DFT results

SSe2Zn3 (P3m1, #156), (11-20) slab, slab thickness = 8.0 Å | PBEsol+D3(BJ) | electron affinity 3.74 eV
Li2CdZnP2 (R3m), (11-20) surface, 4.2 Å film | WC | electron affinity 2.45 eV
zinc blende gallium(III) nitride, (110) slab, slab thickness = 7.9 Å | PBEsol | electron affinity 4.26 eV; vs observed: GaN (P63mc): electron affinity 4.1 eV (n-type)
BiSbTe3 (P2/m, #10), free-standing 2D crystal, number of layers: 2 | PBE+D3(BJ) | electron affinity 4.34 eV
CsCl, (110) film, about 8 Å thick, with Rb for the outermost Cs | r2SCAN | electron affinity 0.78 eV
β-gallium(II) selenide (P63/mmc, #194), free-standing 2D crystal, number of layers: 2 | optB86b-vdW | electron affinity 4.19 eV; vs observed: GaSe (phase not stated): electron affinity 3.35 eV
γ-Y2Si2O7 (P21/c), (010) surface, 5.4 Å film | AM05 | electron affinity 1.97 eV
rutile TiO2 (P42/mnm), (100) surface, 11.5 Å film | HSE06 | electron affinity 5.08 eV; vs observed: TiO2 (rutile, P42/mnm): electron affinity 3.9 eV (approximate)